First-principles data

Q: What does r2SCAN meta-GGA give for Mg8IrBi2 (C2/m)?
A: The shortest Mg–Ir distance is 2.65 Å, the nearest-neighbour spacing d(Mg–Mg) is 2.73 Å and the shortest Mg–Bi distance is 2.97 Å.

Q: What does r2SCAN meta-GGA give for MgAlCm3S7 (P63)?
A: The shortest Al–S distance is 2.23 Å, the shortest Mg–S distance is 2.54 Å and the shortest Cm–S bond length is 2.80 Å.